Computed values

1. pseudomorphic silver on the bare (100) face of cubic-phase TaN: RPBE (remark: the same calculation in r2SCAN+rVV10 missed its lab check on wetting; depends on the slab's thickness, as the crystal is unstable; includes a change of the substrate itself; a soft, vacancy-free slab, unlike the real crystal) energy per atom to add ML 1, referenced to strain-free bulk metal (negative if wetting) 0.32 eV, Δγ for the first monolayer, bulk-metal reference 0.53 J m-2, −E_ads per atom for the first monolayer, relative to free atoms (positive = bound) 1.70 eV